Simulation summary

orthorhombic AgCu2GaS4(110) surface (space group Pmn21), 9.7 Å slab | HSE06 | vacuum work function: 6.2 eV
Ca2LaAg2Ge2, film with its surfaces parallel to the (11-20) planes, thickness ≈ 11 Å, indices referred to the ordered cell | r2SCAN | D(E) averaged from about 0.2 eV below to about 0.2 eV above EF: 0.453 states/eV per atom
orthorhombic ZnP2(100) surface (space group Pna21), 13.8 Å slab | r2SCAN | electron affinity (EA): 3.5 eV
tetragonal VW2Ge3Si3(110) surface (space group I4mm), 9.1 Å slab | HSE06 | calculated VBM–CBM gap: 0.0 eV
Pt4Pd4Zn (space group I4/mmm), (110) surface, 5.8 Å film | PBEsol+DMFT | calculated VBM–CBM gap: 0.0 eV
Co4ZnGa3 (space group R-3m) | PET-OMat-S (machine-learned potential) | elastic stiffness coefficient c44: 69.69 GPa | ν (Hill average): 0.298 | longitudinal sound velocity vl (polycrystalline): 5.596 km/s | polycrystalline transverse sound velocity: 3.001 km/s | Debye temperature ΘD from the average sound velocity: 436.8 K
rhombohedral ZnAlAsS (space group R3m) | N12 | mh* (harmonic average over directions): 0.282 mₑ
tetragonal TaAu2Cu (space group P4/mmm), O_i^0, 32 atoms/cell | PBEsol | D(E) averaged from about 0.4 eV below to about 0.4 eV above EF: 0.543 states/eV per atom
orthorhombic ZnIn5As5Sb (space group Fmm2), intermediate pair | r²SCAN+rVV10 | calculated occupied-unoccupied gap: 0.000 eV
SnSi5 (space group P1), As substituting for Si (site 8 of 10), 1 in 30 | HSE06 (remark: doubtful: it includes the strain energy of another functional's geometry) | energy of substitution: 0.7 eV
CrSeBr (space group P3m1), neutral Se vacancy, 27-atom cell | LDA | total spin moment per cell: 29 μ_B | maximum local spin moment: 3.830 μ_B
orthorhombic CsVSe3 (space group C2221), neutral vanadium self-interstitial, 40 atoms/cell | PBEsol (remark: doubtful: the moment doesn't fit the electron count, so bands are partly filled on this k-mesh) | total spin moment per cell: 0.614 μ_B | maximum local spin moment: 0.639 μ_B
orthorhombic In2VO5(001) surface (space group Cmcm), 15.4 Å slab | r2SCAN | maximum local spin moment: 0.872 μ_B
ThNAt (space group P4/nmm) | MS0 | average electron effective mass: 0.75 mₑ
4Hb-TaSe2 (space group P63/mmc), Ni_Ta (site 2 of 2), 1 out of 12 | r²SCAN+rVV10 | length of lattice vector a: 3.469 Å | cell length c: 25.34 Å | average distance from the impurity site to the 6 nearest atoms: 2.579 Å | relative variation of the volume per atom: 0.212 %
Au2Cu3 (space group R-3m) | LDA | D(E) averaged from about 0.4 eV below to about 0.4 eV above EF: 0.260 states/eV per atom